DFT results

| Formula | Case | Functional | Remark | Mo-C distance in the transition state (breaking bond) [Å] | C-O distance in the transition state (forming bond) [Å] | Magnitude of the transition state's imaginary frequency (rigid slab) [cm-1] | Net Bader charge on the adsorbate in the transition state [e] | Zero-point correction to the forward barrier [eV] |
|---|---|---|---|---|---|---|---|---|
| reaction Mo(PhEt)2* + O* → Mo(PhEt)* + cyclo[C(CH2CH3)(O)CHCHCHCHCH]* on Mo(321) | PhEt: ethylbenzene | rev-vdW-DF2 | close to its periodic image, so may depend on the cell's size; the saddle is only one stage's, and another may be higher; DFT didn't follow the whole path | 3.71 | 1.46 | 39 | -2.01 | 0.02 |